Computed values

## Hf3MnIr2 (No. 123)
DFT-r2SCAN results
states at the Fermi level: 0.40 per eV per atom

## Ca2MgPd3Sb4 (No. 115)
DFT-r2SCAN results
states at the Fermi level: 0.39 per eV per atom